Computed values

compound & space group & theory & effective electron mass along a direction 3° from [010] [m_e] & electron effective mass along a direction 18° from [10−1] [m_e] & effective mass of electrons at an angle of 29° to the crystallographic a axis [m_e] \\
\hline
C18H20MnN4O8 & #2 & r²SCAN+rVV10 & 1.8 & 7.2 & 28 \\